an isolated pair of neutral P and V atoms, lowest electronic state found by scalar-relativistic r²SCAN → HOMO level at 1.6 Å separation -4.56 eV, HOMO level at 1.8 Å separation -4.84 eV, HOMO level at 2 Å separation -5.00 eV